{"formula": "Au₁₃Ag₃", "sg": "Amm2", "case": "neutral point defect Ag_Au (site 7 of 7), supercell size: 32 atoms, chemical potential limit: Au-rich", "xc": "DFT-PBEsol", "defect formation enthalpy ΔHf [eV]": 0.07}
{"formula": "Nb₄InGaC₂", "sg": "P6̄m2", "case": "neutral point defect Nbᵢ, 32-atom supercell, elemental reference states", "xc": "DFT-r2SCAN", "defect formation enthalpy ΔHf [eV]": 1.74}
{"formula": "CoPt₄", "sg": "I4/mmm", "xc": "PBEsol+DMFT", "largest lasting magnetic moment of any d shell in the paramagnetic regime [Bohr magnetons]": 1.492, "largest instantaneous d-electron local moment [Bohr magnetons]": 1.881}
{"formula": "Si₆C", "sg": "R3m", "case": "point defect Ge_C (site 1 of 2), 1 out of 8", "xc": "HISS", "near-Fermi-level density of states (DOS, window half-width ≈ 0.4 eV) [states/eV per atom]": 0.028}
{"formula": "SrZnSi", "sg": "P6₃/mmc", "case": "point defect Ga_Si, 1 out of 8", "xc": "AM05", "remark": "doubtful: it includes the strain energy of another functional's geometry", "energy of substitution [eV]": 0.43}
{"formula": "Sc₄HfTiNb₂Ge₄", "sg": "I4̄2m", "xc": "MS2", "calculated band gap [eV]": 0.00}
{"formula": "Ti₂WAl(1 1 0) surface", "sg": "Fm3̄m", "case": "11.1 Å slab", "xc": "r2SCAN+SOC", "near-Fermi-level density of states (DOS, window half-width ≈ 0.2 eV) [states/eV per atom]": 0.888}
{"formula": "Pt3Au", "sg": "Pm-3m", "xc": "DFT-PBEsol", "near-Fermi-level density of states (DOS, window half-width ≈ 0.4 eV) [states/eV per atom]": 1.118, "Hill-averaged shear modulus GH [GPa]": 63.64, "Hill-averaged Young's modulus [GPa]": 176.4, "polycrystalline Poisson's ratio ν (Hill average)": 0.386, "isotropic aggregate VP [km/s]": 4.040, "vt (polycrystal) [km/s]": 1.741}
{"formula": "TaW3S5Se3", "sg": "P1", "case": "Sb substituting for Se (site 3 of 3), 1 in 6", "xc": "HSE06+D3(BJ)", "remark": "doubtful: the cell isn't fully relaxed", "near-Fermi-level density of states (DOS, window half-width ≈ 0.4 eV) [states/eV per atom]": 0.304}
{"formula": "GeSb2Te4", "sg": "R-3m", "case": "neutral Ge-on-Sb antisite, 28-atom cell", "xc": "DFT-r2SCAN", "mean outward relaxation of the nearest neighbours around the defect [Å]": -0.110, "maximum change in position of a host atom [Å]": 0.235}
{"formula": "RhPtGe2", "sg": "Pmn21", "case": "(010) surface, 5.5 Å film", "xc": "PET-OMat-S (machine-learned potential)", "surface energy γ [J/m²]": 1.57}
{"formula": "laitakarite (Bi₄Se₃)", "case": "point defect C_Se (3-fold site), 1 out of 12", "xc": "r2SCAN+D3(BJ)", "total spin moment per cell [Bohr magnetons]": 0.000, "maximum site-projected spin moment [Bohr magnetons]": 0.000}
{"formula": "Fe₆Ga", "sg": "R3̄m", "xc": "MACE-MPA-0 (machine-learned potential)", "ΔHf [eV/atom]": -0.07}
{"formula": "NiAu₂(1 1 0) surface", "sg": "I4/mmm", "case": "10.0 Å slab", "xc": "DFT (LDA)", "WF [eV]": 5.61}
{"formula": "Ga₆AlP₆As", "sg": "R3m", "case": "point defect Si_Ga (site 3 of 6), 1 out of 18", "xc": "DFT-r2SCAN", "cell parameter a [Å]": 3.880, "length of lattice vector c [Å]": 66.31, "mean dopant-site bond length (CN = 4) [Å]": 2.312, "per-atom volume change ΔV/V0 [%]": -0.337}
{"formula": "CaNiPN(1 0 0) surface", "sg": "P4/nmm", "case": "9.0 Å slab", "xc": "DFT-r2SCAN", "near-Fermi-level density of states (DOS, window half-width ≈ 0.2 eV) [states/eV per atom]": 0.427}